TaWSi4 (space group C2/m), (100) surface, 8.0 Å film by PBEsol → E_vac − EF 4.3 eV
wurtzite indium nitride, (10-10) surface, 9.3 Å thick by rev-vdW-DF2 → electron affinity 5.1 eV [measured: InN (P63mc): electron affinity = 5.8 eV]
monoclinic NaAgCl2 (space group P2/m, monoclinic) by PBE → a-axis lattice constant 6.838 Å, unit-cell edge length b 4.018 Å, c-axis length 9.813 Å
NaAg2 (space group Fd-3m), neutral Na vacancy, 24-atom cell by r2SCAN → electronic DOS in a window of about ±0.4 eV centered on the Fermi energy 0.274 states/eV per atom
orthorhombic ordered In0.5Al0.5N (space group Pmn2_1, orthorhombic) by CHGNet 0.3.0 (machine-learned potential) → θD^el 440.7 K
A15 Nb3Ga, tin substituting for gallium (Sn(Ga)), substituted fraction x = 1/8 by rev-vdW-DF2 (remark: doubtful: it includes the strain energy of another functional's geometry) → energy of substitution 0.6 eV
trigonal SnSi5Ge6 (space group P3m1, trigonal), neutral germanium-site vacancy (V(Ge)) (site 2 of 6), 48-atom supercell by r2SCAN → maximum host-atom displacement Δr_max 2.329 Å
L11 NiCu (space group R-3m, rhombohedral), (11-20) surface, 7.5 Å thick by PET-OMat-S (machine-learned potential) → surface energy 2.1 J m-2
tetragonal AgI (silver iodide) (space group I-4m2, tetragonal), neutral iodine-site vacancy (V(I)), (001) biaxial strain ε = +3%, 32-atom cell, Ag-rich limit by r2SCAN (remark: doubtful: it includes the strain energy of another functional's geometry) → E_form 2.7 eV
Nb2O5 (space group Pmmn), (010) surface, 6.4 Å film by r2SCAN → surface energy 0.8 J m-2
Mo (space group Im-3m), (111) surface, 7.3 Å film by PBEsol+SOC → E_vac − EF 4.2 eV [measured: work function = 4.36 eV (bcc, single crystal, (111) face)]
beta-stannous fluoride (space group P2_12_12_1, orthorhombic), (001) surface, 12.4 Å thick by PBEsol → IP 5.6 eV